Simulation summary

The initial uptake of tricarbonyl(trimethylenemethane)ruthenium after the inhibitor aniline (100 Pa; a layer with a one-molecule gap in each cell wherever it stays) on bare Ru(0001) versus α-cristobalite SiO2(101) with 4.9 Si-H per nm² (precursor supplied at 10 Pa) was studied in transition-state theory on rev-vdW-DF2//r2SCAN+rVV10 (no better than guessing on published processes) (remark: this method missed its lab check on sticking probabilities; first steps on ideal surfaces, not a film's selectivity; this approach missed its lab check on selectivity; uptake on H-terminated cristobalite may be too high; uptake on Ru(0001) may be too high), where its log10 of the uptake rate on Ru(0001) over that on H-terminated cristobalite (150 °C) equals 22.6, its log10 of the uptake rate on Ru(0001) over that on H-terminated cristobalite (250 °C) equals 18.9 and its log10 of the uptake rate on Ru(0001) over that on H-terminated cristobalite (350 °C) equals 16.3.